Simulation summary

AlN, (Li_Al–C_N) defect complex, charge 0, spin 1/2, about Cs symmetry, nucleus: N with 4 Al at 1.88 to 1.92 Å, 3.3 Å from the atom with the most spin, mean of 2 alike by PBEsol on HSE06 geometries (remark: this charge is never the stable one; the sign means little, as η is near 1) → ¹⁴N NQCC -0.49 MHz